compound; symmetry; case; method; remark; result
CoCu; R3m; -; EAM (force field); -; "C44 49.49 GPa; Poisson's ratio (Hill) 0.315"
Zn6InGa8; R-3; -; PBEsol+D3; doubtful: it includes the strain energy of another functional's geometry; E_form 0.02 eV per atom
Mg₄IrPtIn₂; P-6m2; (11-20) surface plane, slab thickness = 4.6 Å; DFT (r2SCAN); -; workfunction 3.79 eV
TaNb₉; P4/mmm; (110) surface plane, slab thickness = 9.2 Å; HSE12s; doubtful: it includes the strain energy of another functional's geometry; surface energy 2.32 J m⁻²
HfCu₄Zn₄; I4/mmm; (100) surface plane, slab thickness = 16.8 Å; vdW-DF2; -; workfunction 4.98 eV
HfMnPd₁₄; P4/mmm; point defect Hf_Pd (q = 0) (site 2 of 5), supercell size: 32 atoms; DFT (r2SCAN); -; "degree of spin polarisation around EF -6.49 %; net spin magnetic moment per cell 9.453 μ_B; maximum spin magnetic moment on a single atom 4.104 μ_B"
MnAu14Ge; Amm2; neutral Au interstitial, 32-atom cell, from the pure elements; vdW-DF-C09; doubtful: it includes the strain energy of another functional's geometry; ΔEf 2.24 eV
kesterite CZTS; -; point defect Lu_Sn, substitution level 1/4; AM05; doubtful; calculated largest gap near EF 0.468 eV